Calculated properties

SnZnSe2 (Cm) by PBEsol -> electron band mass 0.72 m_0
ScIn2AlN4 (Cmmm) by LDA (remark: doubtful) -> electron band mass 0.25 m_0
AgSbO2 (C2/c) by PBEsol+D3(BJ) -> electron band mass 0.85 m_0
Cs2SiCl5Br (I4mm) by PBEsol -> electron band mass 0.61 m_0
Sr2YLuAg2Se6 (Cm) by WC -> electron band mass 0.39 m_0
Ba3Br5Cl (Amm2) by TASK -> electron band mass 0.66 m_0
LiInAs (P-3m1) by r2SCAN (remark: doubtful: the gap is so narrow that the bands may be inverted) -> electron band mass 0.06 m_0
Cs2KRhH6 (Fm-3m) by r2SCAN+rVV10 -> electron band mass 0.81 m_0
C6N6O3 (P63/m) by r2SCAN+D3(BJ) -> electron band mass 2.68 m_0
NaCaCO3F (P-6m2) by PBEsol -> electron band mass 0.67 m_0
MgPb4Te4Se (C2/m) by r2SCAN -> electron band mass 0.20 m_0
CsInC2S6 (R-3) by LDA -> electron band mass 0.66 m_0
Pb3Zn2SeSTe3 (Cm) by rev-vdW-DF2 -> electron band mass 0.22 m_0
CuCd2AlSe4 (I-42m) by PBEsol -> electron band mass 0.07 m_0
Zn4S2SeTe (Cm) by PBEsol -> electron band mass 0.13 m_0
BaTaNbO6 (Cm) by rMGGAC -> electron band mass 1.36 m_0